DFT results

Compound; Symmetry; Case; Method; Remark; Defect formation energy [eV]
Ge3Si; I-42d; neutral Si vacancy, 64-atom cell, Ge-rich; HSE06; doubtful: it includes the strain energy of another functional's geometry; 3.2
VTaCSi; P-3m1; neutral Ta vacancy, 32-atom cell, from the pure elements; r2SCAN+SOC; -; 2.8
BiGaIn6; #123; Ga_i⁰, vs. pure elements, 32 atoms/cell; SevenNet-0 (machine-learned potential); -; 0.2
Pb2SnS2Te; P3m1; neutral S interstitial, 36-atom cell, from the pure elements; LDA; doubtful: it includes the strain energy of another functional's geometry; -0.1
Y8NSe3S3; R-3m; neutral Y interstitial, 30-atom cell, from the pure elements; PET-OMat-S (machine-learned potential); -; 2.8
Zn3Ti2Hf; #123; Hf_Ti⁰, vs. pure elements, 24 atoms/cell; r2SCAN; -; 0.1
RuMo2TaGe8; #6; B_i⁰, vs. pure elements, 24 atoms/cell; HSE06; doubtful: it includes the strain energy of another functional's geometry; 2.1
Mg5Pd; P4/mmm; neutral Mg vacancy (site 2 of 3), 24-atom cell, Pd-rich; rMS-RPBEl; doubtful: it includes the strain energy of another functional's geometry; 1.3
LaPdSn; P31m; neutral Pd vacancy (next to 3 La and 6 Sn), 27-atom cell, from the pure elements; PBEsol; -; 2.0
Ga3Ti7Hf3Sb3; #189; Ti_Sb⁰, vs. pure elements, 32 atoms/cell; r2SCAN; -; 2.0
Ba2PdCuAl6; R-3m; neutral Al-on-Cu antisite, 40-atom cell, from the pure elements; MACE-MPA-0 (machine-learned potential); -; 0.0
Ba2GeO2Te2; #11; V_Ge⁰, vs. pure elements, 28 atoms/cell; PET-MAD-S 1.6+D3(BJ) (machine-learned potential); -; 4.6
Sn6ScLa; #123; V_La⁰, vs. pure elements, 32 atoms/cell; r2SCAN+D3(BJ)+SOC; doubtful: it includes the strain energy of another functional's geometry; 2.8
Co4La2Ge3As; #99; Ge_Co⁰ (next to 2 As and 2 Ge), vs. pure elements, 30 atoms/cell; r2SCAN; -; 1.5
CuY2Se; #11; V_Y⁰ (7-fold site), vs. pure elements, 32 atoms/cell; PET-OMAD-S (machine-learned potential); -; 2.7
ZnCdMgS3; #8; V_Cd⁰, vs. pure elements, 36 atoms/cell; PBEsol; -; 4.3
ordered Si0.5Ge0.5; #5; V_Ge⁰ (site 2 of 3), Ge-rich case, periodic cell with 30 atoms; OFR2; doubtful: it includes the strain energy of another functional's geometry; 3.4
Ir3RuCa2Si4; #115; V_Ru⁰, vs. pure elements, 40 atoms/cell; HSE06; doubtful: it includes the strain energy of another functional's geometry; 2.2
ordered Zr2.5Ti2.5Ge3; #38; V_Ti⁰ (5-fold site), vs. pure elements, 32 atoms/cell; PBEsol; -; 3.1
Ga3PdSc4; #123; V_Sc⁰ (14-fold site), vs. pure elements, 32 atoms/cell; TM; doubtful: it includes the strain energy of another functional's geometry; 2.3
CdCu2Ca5; #140; V_Cd⁰, vs. pure elements, 32 atoms/cell; LDA; doubtful: it includes the strain energy of another functional's geometry; 1.6
ordered W0.25Mo0.75SSe; #187; Se_Mo⁰ (next to 6 S), vs. pure elements, 36 atoms/cell; LDA; doubtful: it includes the strain energy of another functional's geometry; 5.3
ScRuFe2C; P4/mmm; neutral Ru-on-Fe antisite, 30-atom cell, from the pure elements; PBEsol; doubtful; 0.0
CuAsO2; -; V_Cu⁰ in a sheet, vs. pure elements, 32 atoms/cell; MACE-MPA-0+D3(BJ) (machine-learned potential); -; -0.1
RuWHfC; #187; W_i⁰, vs. pure elements, 32 atoms/cell; r2SCAN; -; 1.9
ordered W0.8Mo0.2S2; #160; V_W⁰ (site 4 of 4), vs. pure elements, 45 atoms/cell; rVV10; -; 5.1
Zr8ZnN4; P-1; neutral Zn interstitial, 26-atom cell, from the pure elements; PBEsol; doubtful: it relaxed to a cell whose proportions differ from the given one's by over 8%; 1.2
ordered In0.25Ga0.75P0.75As0.25; #8; V_P⁰ (site 1 of 4), vs. pure elements, 32 atoms/cell; HSE06; doubtful: it includes the strain energy of another functional's geometry; 4.1
Hf2WTiC4; R3m; neutral Ti-on-W antisite, 32-atom cell, from the pure elements; r2SCAN+SOC; -; -2.4
PtPd2Te3Se3; -; neutral Se vacancy in a sheet, 36-atom cell, from the pure elements; PBEsol; -; 1.3
GaTiF6; #148; Cu_i⁰, vs. pure elements, 32 atoms/cell; r2SCAN; doubtful: the reference from which the result counts may be unsound; 3.1
RbLaSiC4N8; I-4; neutral Rb interstitial, 30-atom cell, from the pure elements; WC; doubtful: it includes the strain energy of another functional's geometry; 1.0